Computed values

r2SCAN-D4//ωB97X-D3(BJ) gives the process SeHCl(g) + e⁻ → SeH(g) + Cl⁺(g) + 2e⁻ (remark: not checked against measurements) a thermochemical threshold energy at 0 K of 15.56 eV.
PBEsol (partly with r2SCAN force constants) + T-matrix and Boltzmann transport gives a Zn atom occupying a Si lattice site in β-carborundum (defect conc. 1E20/cm³, zero charge, 2 unpaired e⁻) (remark: the same calculation in r2SCAN missed its lab check; leaves out scattering by the defect's spin or reorientation; may not be converged in the phonon mesh; rough, as its spin state depends on the k-points) a reduction of the lattice thermal conductivity at 300 K of 63 % and an added thermal resistivity at 300 K of 3.5 m K/kW.
ωB97M-V//ωB97X-D3(BJ) gives the gas-phase DEA reaction MoOCl + e⁻ → MoCl⁻ + O (remark: not checked against measurements; a ground state's spin is unsure) a thermochemical threshold energy at 0 K of 4.93 eV.
RPBE//rev-vdW-DF2 predicts that the elementary step RuO3* → RuO2* + O* on the Ru/Si-terminated (110) surface of RuSi in the CsCl structure type (remark: the surface itself rearranges; only an estimate, as no saddle converged; a reactant or product has no intact minimum) has an energy of the transition state relative to the gas-phase reactant of -2.69 eV.
r2SCAN-D4/SMD//B3LYP-D4 gives the aqueous reaction Si(NH2)(OSiH3)2(NHSiH3) + H3PO4 → SiH3(NH2) + Si(NH2)(OSiH3)2(OP(O)(OH)2) (undissociated molecules at 1 mol/L in pure water, no explicit solvent) (remark: checked against only a few measurements) a Gibbs energy of reaction at 25 °C of -45.0 kJ/mol.
r2SCAN+rVV10 gives wurtzite ZnO containing 50 at.% beryllium relative to total cations (0 GPa, Zn24Be24O48 quasirandom supercell, single configuration) an effective coordination number of Zn of 4.0, a mean bond length of Zn of 1.941 Å, an effective coordination number of Be of 3.9, a mean bond length of Be of 1.679 Å, an effective coordination number of O of 3.3 and a mean bond length of O of 1.756 Å.
optB88-vdW//rev-vdW-DF2 predicts that hydrogen abstraction from NH3* by hfac* yielding NH2* and Hhfac* on the (111) face of copper (Hhfac: hexafluoroacetylacetone (enol), hfac: hexafluoroacetylacetonate) (remark: not checked against measurements) has a reaction energy (each species adsorbed separately) of 0.67 eV.
r2SCAN+rVV10 predicts that one Ir atom on free-standing pristine monolayer 1H-WS2 (where it lands, in a periodic sheet of 81 atoms) has a highest filled level relative to the vacuum (on the atom's side) of -5.26 eV and a lowest empty level relative to the vacuum (on the atom's side) of -4.90 eV.
r2SCAN+rVV10 predicts that O3 adsorbate on a bare germanium (100) substrate, p(2×2) buckled-dimer surface (0.78 intact molecules per nm²) (remark: this method missed its lab check; at best metastable, as a reacted form is lower in r2SCAN+rVV10) has an adsorption energy (negative if bound) of -3.79 eV.
LAK on r2SCAN geometries predicts that an In atom (bonded to 6 O; to 5 O without the defect; 3.79 Å from the defect) at interstitial H (charge -1; as H on metal; nearest metals Ga at 1.5 Å, Ga at 2.2 Å, Ga at 2.8 Å, Ga at 3.1 Å and Ga at 3.7 Å) in amorphous ternary oxide containing indium and gallium in a mole ratio of 1 to 2 (remark: such values missed their lab check, which had only other elements; a learned potential made the glass; usually not the lowest form at this charge; includes a lasting rearrangement of the glass) has a quadrupole coupling C_Q of ¹¹⁵In of -224 MHz.
r2SCAN+rVV10 predicts that tetragonal P42/nmc HfO2 with Gd and Nb substituting 12.5% and 12.5% of the cations, respectively (0 GPa, Hf24Gd4Nb4O64 quasirandom supercell, single configuration) (remark: this method missed its lab check) has an energy relative to the polar Pca21 phase of -1.6 meV per formula unit.
RPBE//r2SCAN+rVV10 predicts that the etch step *CoCl2 + *Cl → CoCl3(g) (the Co is an adatom, and takes Cl from the terrace) on Co(0001) bearing 7.1 terrace Cl per nm² (lateral cell area of 0.84 nm²) (remark: not checked against measurements; the open-shell product is less sure) has a reaction energy (to the separated products) of -0.27 eV, a desorption energy of the gaseous product of -0.24 eV and a desorption energy of the gaseous product (from its lowest adsorbed form found) of 0.40 eV.
r2SCAN-D4//ωB97X-D3(BJ) gives the reaction SnH3F(g) → SnH2F(g) + H(g) (remark: not checked against measurements) a bond dissociation energy at 0 K of 3.05 eV.
ωB97M-V/SMD//B3LYP-D4 with no outer waters predicts that the formation of [Pb(NH3)2(H2O)2]²⁺ from [Pb(NH3)(H2O)5]²⁺ and NH3 with release of 3 H2O in aqueous solution (remark: this method missed its lab check; the method's mean absolute error on like measurements is 8.1 log units) has a log10 of the binding constant at 25 °C of 5.0 and a standard Gibbs energy of reaction at 25 °C of -28.7 kJ/mol.
transition-state theory on HSE06-D3(BJ)//r2SCAN+rVV10 predicts that the reaction Ge2H6(g) → GeH3* + GeH3* (dissociative adsorption; GeH3 goes to the Ge atom and GeH3 to the Si atom) at the two atoms of one dimer (bare Ge and bare Si) on H-terminated Ge(001)-(2×1) except at the reaction site (2.56 nm² slab cell) (remark: r2SCAN+rVV10 missed its lab check on barriers) has a log10 of the rate of crossing the barrier in s⁻¹ (from the gas at 1 Torr, per free site, 300 °C) of 0.4, a log10 of the rate of crossing the barrier in s⁻¹ (from the gas at 1 Torr, per free site, 400 °C) of 0.6, a log10 of the rate of crossing the barrier in s⁻¹ (from the gas at 1 Torr, per free site, 500 °C) of 0.7, a log10 of the rate constant of crossing the barrier in s⁻¹ (from the adsorbed state, 300 °C) of 5.2, a log10 of the rate constant of crossing the barrier in s⁻¹ (from the adsorbed state, 400 °C) of 6.2 and a log10 of the rate constant of crossing the barrier in s⁻¹ (from the adsorbed state, 500 °C) of 7.0.
B3LYP-D4/C-PCM predicts that aqueous Si(OH)2-O in the ring Si(OH)2O(SiH2O)4 (before any attack on the bond shown by the dash) has a Si-O distance (bond to the leaving group) of 1.628 Å.
transition-state theory on r2SCAN+rVV10 gives the reaction SiMe3(NMe2) → SiMe3* + NMe2* (SiMe3(NMe2) = (dimethylamino)trimethylsilane) on Ru(0001) surface covered by a quarter monolayer of oxygen on hcp sites in a (2×2) pattern (1.01 nm² surface unit cell, gas-phase pressure of 10 Pa) (remark: this method missed its lab check on sticking probabilities; a higher saddle may lie on the way; with estimated vibrations) a log10 of the prefactor of the reaction from the adsorbed state in s⁻¹ (250 °C) of 11.4 and a log10 of the rate constant of the reaction from the adsorbed state in s⁻¹ (250 °C) of 6.0.
HISS + transition-state theory with a kT/h prefactor gives a regular O atom near the interface of amorphous Al2O3 on bixbyite In2O3(001) (3.1 Å into the amorphous Al2O3 from interface 2, total charge +1, reaction: O-H → H on another O, sought towards the channel's middle) (remark: one path at one site in one model; may include a change elsewhere in the stack; the products have a lower arrangement; not checked against measurements) a log10 of the zero-point-corrected reverse rate per second (at 125 °C) of 5.7 and a log10 of the zero-point-corrected reverse rate per second (at 400 °C) of 8.8.
RPBE//r2SCAN+rVV10 predicts that the ligand transfer F* + AlCl(CH3)2 → Cl* + AlF(CH3)2, which hands Cl to a top Zr atom (originally bonded to 5 F and 3 O) on fluorinated monoclinic ZrO2(-111), with 18.0 F per nm² (1.33 nm² cell) (remark: not checked against measurements; other bonds change too; the product has a lower form; the starting site has a lower form; the surface is metastable, as it has a lower form) has a reaction energy (from the separated reactants to the separated products) of 1.29 eV and a desorption energy of the gaseous product of 1.04 eV.
B3LYP-D4/C-PCM gives the second transition state in the aqueous cleavage of the Si-H bond of Si(OSiH3)3-H (a cluster model of silicon's native oxide) by H2F3⁻ (3 further explicit waters, etchant at 1 mol/L, associative path; at this point: Si-F forms and H transfer) a Si-H distance (bond to the leaving group) of 1.491 Å, a magnitude of the imaginary frequency of 101 cm-1, a Si-F distance (forming bond) of 2.358 Å and an angle between the forming bond and the bond to the leaving group of 78 degrees.
ωB97M-V//ωB97X-D3(BJ) predicts that the gas-phase ion-pair formation e⁻ + Mn(MeCp)(CO)3 → Mn(CO)3⁺ + MeCp⁻ + e⁻ (remark: not checked against measurements; the double hybrid and the other functionals disagree) has a thermochemical threshold energy at 0 K of 9.28 eV.
optB88-vdW//rev-vdW-DF2 gives the elementary step MoO2Br2* → MoO2Br* + Br* on O-covered Mo(110) with 10.7 preadsorbed O atoms per nm² (simulation cell of 1.12 nm² in the surface plane) (remark: the same calculation in rev-vdW-DF2 missed its lab check on clean surfaces' barriers; the layer rearranges into a higher form than its reference, and a lower one may exist; the layer has a lower arrangement that the search missed; the barrier may be too high, as the path starts above the reactants' lowest state) a reverse activation barrier from the separately adsorbed products of 1.23 eV.
ωB97X-D3(BJ) gives gaseous Nb(NtBu)Cl3 (name: (tert-butylimido)trichloroniobium) a zero-point energy of 3.581 eV.
DFT-r2SCAN predicts that an O atom (bonded to 1 In and 3 Zn; 3.58 Å from the defect) at an O vacancy holding one H (charge +1; as H on metal; the missing O was bonded to 2 In and 1 Ga; nearest metals Ga at 1.8 Å, In at 2.1 Å, In at 2.2 Å, Ga at 3.1 Å and Ga at 3.2 Å) in non-crystalline In–Ga–Zn oxide with [In]:[Ga]:[Zn] = 1:3:2 (remark: not checked against measurements; a learned potential made the glass; without the cell's charged background, about 0.2 eV higher per unit of positive charge; with the core hole its sign may differ) has an initial-state O 1s binding-energy shift (relative to its element's mean in the defect-free film) of -0.04 eV and an initial-state O 1s binding-energy shift (relative to the same atom without the defect) of 0.18 eV.
LAK on r2SCAN geometries gives an O atom (bonded to 4 In; to 3 In without the defect; 3.79 Å from the defect) at interstitial H (charge -1; as a hydroxyl; nearest metals In at 2.6 Å, In at 2.7 Å, In at 2.8 Å, In at 2.9 Å and In at 2.9 Å) in In2O3 with an amorphous structure (remark: such values missed their lab check; a learned potential made the glass; it may ionize in a larger cell; metals trap two of the electrons, and in HSE06 such forms are almost never as stable as charge +1; includes a lasting rearrangement of the glass) a quadrupole coupling C_Q of ¹⁷O of -1.44 MHz.
DFT (LDA) gives tetragonal (P42/nmc) ZrO2 with Ga on 12.5% of the cation sites and F on 6.25% of the anion sites (stress-free, one quasi-random Zr28Ga4O60F4 cell) (remark: the same calculation in r2SCAN+rVV10 missed its lab check) an energy relative to the polar Pca21 phase of -19.5 meV per formula unit.
DFT-r2SCAN gives substitutional C (C_Al) in the off-centre configuration in orthorhombic HfAl (#63) a relaxation volume (192-site supercell) of -4.9 Å³, a distance from the defect atom to the nearest Hf atom of 2.23 Å and a displacement of the C defect atom from the center of its site of 0.84 Å.
RPBE predicts that cubic aluminium (#225) (tensile axis [100], superimposed isotropic tension held at 2 GPa, remaining stresses relaxed, with the hydrostatically expanded crystal as the stress and strain reference) has a true tensile stress (at 1% tensile strain) of 0.58 GPa, a true tensile stress (at 2.5% tensile strain) of 1.44 GPa, a true tensile stress (at 5% tensile strain) of 2.75 GPa, a true tensile stress (at 7.5% tensile strain) of 3.92 GPa, a true tensile stress (at 10% tensile strain) of 5.00 GPa and a true tensile stress (at 12.5% tensile strain) of 5.96 GPa.
r2SCAN on r2SCAN+rVV10 geometries gives the reaction Si-H + CH3OH → Si-OCH3 + H2 of one molecule with one Si-H bond in a-SiCN:H with 39 at.% H (modeled as Si36N22C28H54) (Si–H 1.49 Å, one bond taken as typical, target Si bearing 1 H, 2 N and 1 C, outgoing H linked to 1 Si) (remark: barely checked against measurements; the glass is a bond-switching model; probably about 0.2 eV too low, to judge by coupled cluster on molecules) a transition-state energy (relative to the free gas and the empty glass) of 1.80 eV and an activation barrier (from the molecule's lowest state beside the bond) of 2.02 eV.
HSE06-D3//r2SCAN+rVV10 predicts that SiHCl3/a-SiO2 (dried surface, strained exposed Si, 1.4 free OH nm⁻²) (0.69 intact molecules per nm²) (remark: the same calculation in r2SCAN+rVV10 missed its lab check; one small patch, and a learned potential made the glass; the surface is metastable, as it has a lower form; at best metastable, as a reacted form is lower in r2SCAN+rVV10) has an adsorption energy (negative if bound) of -0.72 eV.
rev-vdW-DF2//r2SCAN+rVV10 gives hexafluorobutadiene adsorbed on hydroxylated bixbyite Y2O3(111), with 3.1 bridging OH per nm² (0.52 intact molecules per nm²) (remark: not checked against measurements; at best metastable, as a reacted form is lower in r2SCAN+rVV10) an adsorption energy (negative if bound) of -1.82 eV.
DFT (LDA) predicts that ZB ZnO containing 16.7% strontium (cation basis) (0 GPa, Zn40Sr8O48 quasirandom supercell, single configuration) (remark: not checked against measurements) has a lattice constant a of 4.622 Å.